Computed values

1. chlorine-passivated Si(100)-2×1 surface with one chlorine atom on each dimer atom, etch step ClF3(g) → ClF (near the surface, with no covalent bond to it) + F (held as an anion, near the surface but with no covalent bond to it) + F (on the site's own Si), with the surface's Si-Si parted (the first reaction of ClF3 near the Si-Si dimer bond of (*Si)2(*SiCl)SiCl), lateral cell size: 1.18 nm²: r2SCAN+rVV10 (remark: so low a frequency is only rough) lower-bound value of the transition structure's imaginary frequency 145 cm-1
2. SiO2(101) (α-cristobalite, 4.9 Cl/nm²), etch step (*O)2SiCl2 + HCl(g) → (*O)SiCl3 + *OH (HCl breaking the Si-O back bond; once the site has reacted with 1 HCl), lateral cell size: 1.63 nm²: r2SCAN+rVV10 (remark: so low a frequency is only rough) lower-bound value of the transition structure's imaginary frequency 113 cm-1